First-principles data

La<sub>2</sub>CoFeO<sub>6</sub> (No. 148) by r2SCAN+U → second-order elastic constant C<sub>15</sub> 12.8 GPa